Computed values

Task: estimate the PET-OMAD-S+D3(BJ) (machine-learned potential) result for orthorhombic CBr$_{3}$F in Pnma (external pressure of 3 GPa).
Answer: volume per atom 20.5 Å³ per atom